[r²SCAN] monoclinic MnRh₂SeO₈ (space group P2/m): mean bond length between the Se site and its 6 nearest neighbours = 1.932 angstrom
[r²SCAN] monoclinic Na₂ScTiSe₄ (space group P2/m): mean bond length between the Se site and its 6 nearest neighbours = 2.818 angstrom
[HSE] monoclinic Pb₂SrCaSe₄ (space group P2/m): mean bond length between the Se site and its 6 nearest neighbours = 3.079 angstrom
[r²SCAN] monoclinic Sc₆SnGeSe₄ (space group C2/m): mean bond length between the Se site and its 6 nearest neighbours = 2.788 angstrom
[HSE] monoclinic SrCa₄MgSe₆ (space group C2/m): mean bond length between the Se site and its 6 nearest neighbours = 2.965 angstrom
[HSE06+D3] monoclinic Hf₂TeSeH₂Br₂ (space group Pm): mean bond length between the Se site and its 6 nearest neighbours = 2.689 angstrom